Calculated properties

With DFT (r2SCAN), we obtain for the (11-22) surface of GdNb3O6 (P6322) (remark: may be polar) a surface energy per unit area of 1.86 J m⁻². With DFT (r2SCAN), we obtain for the (212) surface of Pd2CuSn (P4/mmm) a surface energy per unit area of 1.15 J m⁻². With r²SCAN+rVV10, we obtain for the orthorhombic CdAlSbSe(010) surface (#31) a surface energy per unit area of 0.40 J m⁻². Calculations on the cubic perovskite BaBiO3(310) surface with r²SCAN+rVV10 (remark: perhaps lowered by a distortion) yield a surface energy per unit area of 0.72 J m⁻². With DFT (r2SCAN), we obtain for the monoclinic In2O3(10-1) surface (#12) a surface energy per unit area of 0.90 J m⁻². With DFT (r2SCAN), we obtain for the half-Heusler TaPtGa(331) surface (remark: may be polar) a surface energy per unit area of 2.31 J m⁻². With DFT (r2SCAN), we obtain for the orthorhombic ZnTiN2(320) surface (#33) (remark: may be polar) a surface energy per unit area of 1.87 J m⁻². With DFT (r2SCAN), we obtain for the monoclinic LiCo3Ni4Si14(421) surface (#12) (NM calculation) a surface energy per unit area of 1.42 J m⁻². With DFT (r2SCAN), we obtain for the tetragonal Fe8Co3Au(100) surface (#123) a surface energy per unit area of 2.33 J m⁻². Calculations on the trigonal HfTaC(01-13) surface (#156) with DFT (r2SCAN) yield a surface energy per unit area of 2.50 J m⁻². Calculations on the hexagonal ZrBr2(0001) surface (#194) with r²SCAN+rVV10 yield a surface energy per unit area of 0.15 J m⁻². Calculations on the (031) surface of SnGeSeS (Pmn21) with r²SCAN+rVV10 yield a surface energy per unit area of 0.38 J m⁻². Calculations on the (001) surface of Li3Zr3Se4S2 (Fddd) with DFT (r2SCAN) yield a surface energy per unit area of 0.37 J m⁻². With DFT (r2SCAN), we obtain for the hexagonal Sc3B4S(10-13) surface (#187) a surface energy per unit area of 1.79 J m⁻². With r²SCAN+rVV10, we obtain for the tetragonal Li2MgSnTe4(101) surface (#82) (remark: may be polar) a surface energy per unit area of 0.45 J m⁻². With DFT (r2SCAN), we obtain for the rhombohedral CaY2ReIrH12(0001) surface (#160) (remark: may be polar) a surface energy per unit area of 1.03 J m⁻². Calculations on the monoclinic Ba2SrAl6Si2O16(100) surface (#5) with DFT (r2SCAN) yield a surface energy per unit area of 1.25 J m⁻². Calculations on the cubic Ag3Ge5P6(111) surface (#217) with r²SCAN+rVV10 (remark: may be polar) yield a surface energy per unit area of 1.09 J m⁻². With r²SCAN+rVV10, we obtain for the trigonal ZrNb5(11-20) surface (#164) a surface energy per unit area of 2.31 J m⁻². With r²SCAN+rVV10, we obtain for the orthorhombic KSrBi(100) surface (#62) a surface energy per unit area of 0.42 J m⁻². With DFT (r2SCAN), we obtain for the hexagonal Tb2Fe3Al(0001) surface (#194) a surface energy per unit area of 1.61 J m⁻². With DFT (r2SCAN), we obtain for the orthorhombic Ru2InP(001) surface (#59) a surface energy per unit area of 1.35 J m⁻². With DFT (r2SCAN), we obtain for the (101) surface of tetragonal PdO (P42/mmc) a surface energy per unit area of 1.13 J m⁻². Calculations on the monoclinic Co2Al9(102) surface (#14) (NM calculation) with DFT (r2SCAN) yield a surface energy per unit area of 1.54 J m⁻².